r2SCAN ΔSCF on r2SCAN+rVV10 geometries run on adsorbate-free W(110), surface W atom (bonded to 10 W, and to Zn of the adsorbate; level with the adsorbate-free surface's top heavy atom; one of 3 alike) beside intact adsorbed ZnEt2, adsorbate coverage of 0.88 per nm² (remark: its lab check passed, but had no case like this; at best metastable, as a reacted form is lower) finished: binding energy of the W 4f7/2 photoemission line (zero at the Fermi level, calibrated using one measured line) = 31.16 eV, W 4f7/2 binding energy shift relative to the substrate peak = -0.23 eV, W 4f7/2 BE shift from the substrate line (initial-state part only) = -0.14 eV, final-state component of the W 4f7/2 CLS (referenced to the substrate line) = -0.09 eV